First-principles data

cubic perovskite SrFeO3 [Pm-3m], S substituting for O, 1 in 24; DFT-r2SCAN; ⟨d⟩ from the doped site to its 2 NNs 2.145 Å; lattice volume change on a per-atom basis 3.635 %
Cu3AgHg2Sn2S4Se4 [P1, triclinic]; DFT-PBEsol; enthalpy of mixing ΔH_mix from the P1 end members Cu2HgSnS2Se2 and Ag2HgSnS2Se2 6.100 meV atom⁻¹